* Sn4AuNi2 (R-3m): r²SCAN (remark: not checked against measurements) a-axis Drude plasma energy squared 42.0 eV², (ħω_p,c)² 17.4 eV²